DFT results

MoWS2Se2 in P2/m; PET-OMat-S+D3(BJ) (machine-learned potential); Hill-averaged shear modulus GH: 37.23 GPa; modulus of elasticity (Hill average): 92.11 GPa; maximum zone-centre vibrational frequency of the computational cell: 426.6 cm⁻¹; energy of mixing ΔE_mix (reference states: WSSe and MoSSe, both in space group Pnnm): 0.899 meV atom⁻¹; Poisson's ratio from the Hill-averaged bulk and shear moduli: 0.237
Cd4S3Se in Pmmm; MACE-MPA-0 (machine-learned potential); Hill-averaged shear modulus GH: 29.84 GPa; modulus of elasticity (Hill average): 77.97 GPa; Poisson's ratio from the Hill-averaged bulk and shear moduli: 0.306; speed of sound (longitudinal, polycrystalline): 4.218 km s⁻¹; transverse sound velocity vt of the polycrystalline aggregate: 2.228 km s⁻¹; θD from elastic constants: 266.4 K
Ga6Al4As3NP6 in C2; PET-OMAD-S (machine-learned potential); Hill-averaged shear modulus GH: 43.82 GPa; modulus of elasticity (Hill average): 111.3 GPa; maximum zone-centre vibrational frequency of the computational cell: 568.1 cm⁻¹; energy of mixing ΔE_mix (reference states: Ga3Al2N2P3 and Ga3Al2As2P3, both in space group I-4m2): 2.091 meV atom⁻¹; Poisson's ratio from the Hill-averaged bulk and shear moduli: 0.270; HV (empirical estimate): 6.617 GPa
In8SeS7 in R3m; MACE-MPA-0+D3(BJ) (machine-learned potential); Hill-averaged shear modulus GH: 22.19 GPa; modulus of elasticity (Hill average): 55.52 GPa; maximum zone-centre vibrational frequency of the computational cell: 312.2 cm⁻¹; energy of mixing ΔE_mix (reference states: InS and InSe, both in space group R-3m): 2.487 meV atom⁻¹; Poisson's ratio from the Hill-averaged bulk and shear moduli: 0.251
CoPdAs6 in C2/m; MACE-MPA-0 (machine-learned potential); Hill-averaged shear modulus GH: 57.36 GPa; modulus of elasticity (Hill average): 145.8 GPa; Poisson's ratio from the Hill-averaged bulk and shear moduli: 0.271; speed of sound (longitudinal, polycrystalline): 5.240 km s⁻¹; transverse sound velocity vt of the polycrystalline aggregate: 2.938 km s⁻¹; θD from elastic constants: 363.5 K
Fe3Co2Ni5 in P2/m; EAM (force field); Hill-averaged shear modulus GH: 62.46 GPa; modulus of elasticity (Hill average): 165.4 GPa; maximum zone-centre vibrational frequency of the computational cell: 309.8 cm⁻¹; Poisson's ratio from the Hill-averaged bulk and shear moduli: 0.324; speed of sound (longitudinal, polycrystalline): 5.279 km s⁻¹; transverse sound velocity vt of the polycrystalline aggregate: 2.692 km s⁻¹
CsReCl6 in R-3; PET-OMat-S (machine-learned potential); Hill-averaged shear modulus GH: 2.58 GPa; modulus of elasticity (Hill average): 6.81 GPa; elastic constant C11: 8.54 GPa; elastic constant C12: 3.92 GPa; elastic constant C13: 3.72 GPa; elastic constant C33: 19.70 GPa
SnGe3SSe3 in Pm; r²SCAN (remark: doubtful: the cell is unstable against strain in DFT); Hill-averaged shear modulus GH: 19.79 GPa; modulus of elasticity (Hill average): 49.69 GPa; Poisson's ratio from the Hill-averaged bulk and shear moduli: 0.255; speed of sound (longitudinal, polycrystalline): 3.413 km s⁻¹; transverse sound velocity vt of the polycrystalline aggregate: 1.956 km s⁻¹; θD from elastic constants: 223.4 K
LaYMg6 in P4/mmm; SevenNet-0 (machine-learned potential); Hill-averaged shear modulus GH: 13.94 GPa; modulus of elasticity (Hill average): 37.31 GPa; elastic constant C11: 60.89 GPa; elastic constant C12: 21.59 GPa; elastic constant C13: 33.00 GPa; elastic constant C33: 48.39 GPa
Ni3Cu2Al5 in Cmmm; PET-OMat-S (machine-learned potential); Hill-averaged shear modulus GH: 53.38 GPa; modulus of elasticity (Hill average): 142.2 GPa; Poisson's ratio from the Hill-averaged bulk and shear moduli: 0.332; speed of sound (longitudinal, polycrystalline): 6.030 km s⁻¹; transverse sound velocity vt of the polycrystalline aggregate: 3.024 km s⁻¹; θD from elastic constants: 435.6 K
NaGaSi in P63/mmc; SevenNet-0 (machine-learned potential); Hill-averaged shear modulus GH: 14.33 GPa; modulus of elasticity (Hill average): 37.19 GPa; elastic constant C11: 84.79 GPa; elastic constant C12: 42.77 GPa; elastic constant C13: 9.52 GPa; elastic constant C33: 31.55 GPa
HfAu5 in C2/m; PET-OMAD-S (machine-learned potential); Hill-averaged shear modulus GH: 27.71 GPa; modulus of elasticity (Hill average): 78.44 GPa; Poisson's ratio from the Hill-averaged bulk and shear moduli: 0.415; speed of sound (longitudinal, polycrystalline): 3.225 km s⁻¹; transverse sound velocity vt of the polycrystalline aggregate: 1.226 km s⁻¹; θD from elastic constants: 159.6 K
Ca2LaInS4 in P2/m; MACE-MPA-0+D3(BJ) (machine-learned potential); Hill-averaged shear modulus GH: 25.35 GPa; modulus of elasticity (Hill average): 62.69 GPa; maximum zone-centre vibrational frequency of the computational cell: 247.9 cm⁻¹; Poisson's ratio from the Hill-averaged bulk and shear moduli: 0.236; speed of sound (longitudinal, polycrystalline): 4.325 km s⁻¹; transverse sound velocity vt of the polycrystalline aggregate: 2.541 km s⁻¹
SrYAuS3 in P21/m; PET-OMAD-S (machine-learned potential); Hill-averaged shear modulus GH: 22.79 GPa; modulus of elasticity (Hill average): 60.07 GPa; maximum zone-centre vibrational frequency of the computational cell: 284.4 cm⁻¹; Poisson's ratio from the Hill-averaged bulk and shear moduli: 0.318; speed of sound (longitudinal, polycrystalline): 3.862 km s⁻¹; transverse sound velocity vt of the polycrystalline aggregate: 1.996 km s⁻¹
ZrAuNi4 in F-43m; SevenNet-0 (machine-learned potential); Hill-averaged shear modulus GH: 57.00 GPa; modulus of elasticity (Hill average): 154.9 GPa; elastic constant C11: 246.4 GPa; elastic constant C12: 151.4 GPa; elastic constant C44: 64.41 GPa; maximum zone-centre vibrational frequency of the computational cell: 337.3 cm⁻¹
Ir16NiPt in C2/m; MACE-MPA-0 (machine-learned potential); Hill-averaged shear modulus GH: 197.1 GPa; modulus of elasticity (Hill average): 508.4 GPa; maximum zone-centre vibrational frequency of the computational cell: 189.1 cm⁻¹; energy of mixing ΔE_mix (reference states: Ir8Pt and Ir8Ni, both in space group I4/mmm): 0.455 meV atom⁻¹; Poisson's ratio from the Hill-averaged bulk and shear moduli: 0.290; speed of sound (longitudinal, polycrystalline): 5.565 km s⁻¹